DFT results

Crystal & Symmetry & Case & Method & Remark & Result \\
\hline
Li₄BaSb₂ & R3̄m, no. 166 & - & GGA-PBEsol & - & softest optical mode frequency at q = 0 (negative if unstable) 61.54 cm-1 \\
Ba₂Sr₂Ti₂Te₃Se₅ & P1, no. 1 & - & AM05 & doubtful: it includes the strain energy of another functional's geometry & alloy formation enthalpy from the P21/m parent compounds BaSrTiSe₄ and BaSrTiTe₄ 13.04 meV/atom \\
MnCo2Pb & Fm-3m & - & PET-OMat-S (machine-learned potential) & - & bulk modulus K 138 GPa \\
KNO₂ & Cm, no. 8 & - & r²SCAN & without LO-TO splitting & maximum zone-center phonon frequency (no LO-TO splitting) 1357 cm-1 \\
LuIr2Al3 & P6/mmm & - & GGA-PBEsol & - & basal-plane ρλ 15.03 10⁻¹⁶ Ω m²; c-axis resistivity–mean free path product 8.191 10⁻¹⁶ Ω m²; νH 0.277; aggregate compressional wave velocity VP 5.004 km s⁻¹; transverse acoustic velocity vT in polycrystalline form 2.781 km s⁻¹; θD^el 362.2 K \\
ScPdAs & Pnma, no. 62 & - & PET-OMat-S (machine-learned potential) & - & θD^el 352.8 K \\
NiPtCl6 & R-3 & - & LAK & - & net magnetic moment μ 0.25 Bohr magnetons per atom \\
CsRbGa₂S₄ & C2, no. 5 & - & GGA-PBEsol & - & formation energy per atom -1.07 eV/atom \\
CsHS₃ & P2₁, no. 4 & - & r2SCAN+SOC & - & effective mass of electrons 1.09 m_0 \\
Ru₂RhAl₃ & P4/mmm, no. 123 & - & GGA-PBEsol & - & calculated band-gap energy 0.00 eV \\
KNaBa2Br6 & R3 & - & r²SCAN & - & formation energy per atom -2.33 eV/atom \\
NbRh3 & Pm-3m & +3% biaxial strain in the (110) plane, other dimensions held & HSE12 & - & density of states within about 0.2 eV of the Fermi energy 0.331 states/eV per atom; average vF 7.139 10⁵ m/s; elastic strain energy 51.84 meV/atom; mean biaxial stress (tension positive) 18.12 GPa \\
MgZnAl₄O₈ & R3m, no. 160 & - & r²SCAN & - & effective mass of electrons 0.38 m_0 \\
Ti₂VGeSi₅ & C2, no. 5 & - & LDA & - & mean atomic volume 13.4 Å³ per atom \\
Y₃Zn₂CdIn₆ & C2/m, no. 12 & - & r2SCAN+D3(BJ)-ATM & - & formation energy per atom -0.49 eV/atom \\
AgGa2Al5 & Fmmm & - & HSE03 & - & calculated band-gap energy 0.00 eV \\